Simulation summary

When the second transition state for cleavage of the Si-N bond in the silicon nitride cluster model Si(NH2)2F-NHSiH3 by aqueous OH⁻ (1 further explicit water, etchant at 1 mol/L, associative path; at this point: H transfer) is calculated with B3LYP-D4/C-PCM, the length of the Si–N bond to the leaving group is 1.994 Å and the imaginary frequency magnitude is 816 cm⁻¹. When a Zn atom (with a share of the trapped electrons; neighbours O at 1.85, 1.89 and 2.04 Å; nearest metal Zn at 2.61 Å; 1.92 Å from the defect) at an O vacancy (charge 0; the missing O was bonded to 1 In and 3 Zn; nearest metals Zn at 1.7 Å, In at 1.9 Å, Zn at 1.9 Å, Zn at 2.2 Å and Zn at 3.0 Å) in amorphous In-Zn oxide (In:Zn = 1:3) is calculated with DFT (r2SCAN) (remark: not checked against measurements; a learned potential made the glass; it may ionize in a larger cell; with the core hole its sign may differ), the ΔEB(Zn 1s, initial state) with respect to the pristine-film Zn average is 0.44 eV and the initial-state Zn 1s core-level shift (CLS) from the same atom's binding energy in the pristine structure is 0.81 eV.